| formula | symmetry | system | method | remark | result |
|---|---|---|---|---|---|
| Hg2SeTe | I-42d, tetragonal | Sb on the Te site, 1 of 8 replaced | HSE | doubtful: it includes the strain energy of another functional's geometry | substitution energy 1.4 eV |
| Mg2Ir2Al | Immm, orthorhombic | (010) facet, slab thickness = 11.1 Å | WC | - | mean density of states in a window of roughly ±0.2 eV centred on EF 0.459 states/eV per atom |
| BaAl2O4 | P6322, hexagonal | Fe on the Al site, 25% Fe doping | mBEEF | - | total spin moment per cell 5 Bohr magnetons; max. atomic spin moment ms 4.016 Bohr magnetons |
| Cr2B | I4/mcm | (100) surface, 10.2 Å film | r²SCAN | doubtful | mean nearest-neighbour distance 2.134 Å; distance between the top and bottom atomic planes of the slab 9.522 Å; separation of the closest pair of atoms 2.089 Å |
| Hf2RhNiCu2Al2 | P-4m2 | Ru substituting for Rh, 1 in 4 | TM | - | mean density of states in a window of roughly ±0.4 eV centred on EF 0.527 states/eV per atom |
| Sn3Ge7Si2 | C2, monoclinic | neutral Ge vacancy (site 6 of 6), 36-atom supercell, elemental reference states | LDA | - | formation energy E_f 2.3 eV |
| Cr23C6-type Co20Al3B6 | - | S on the B site, 1 of 6 replaced | GGA-PBEsol | - | length of lattice vector a 10.40 Å; mean dopant–neighbour distance over the 8 closest atoms 2.127 Å; change in cell volume per atom 2.127 % |
| fcc Cu | - | - | GGA-PBEsol | - | mean density of states in a window of roughly ±0.4 eV centred on EF 0.300 states/eV per atom |
| Rh3In3Ga | R-3m, rhombohedral | - | GGA-PBEsol | - | c33 250.3 GPa; c44 38.33 GPa; Poisson's ratio νH in the Hill approximation 0.368 |
| Ba4Cu8Te3Se5 | Pm, monoclinic | - | r²SCAN | - | hole eff. mass (directional harmonic avg.) 0.410 m_e |
| Y2Au2Pb | P42/mnm, tetragonal | - | HSEsol | doubtful | mean density of states in a window of roughly ±0.4 eV centred on EF 0.326 states/eV per atom |
| Mo2CoB2 | - | (100)-oriented film, around 11 angstroms thick, outermost cobalt swapped out for rhodium | GGA-PBEsol | - | electron work function 4.6 eV |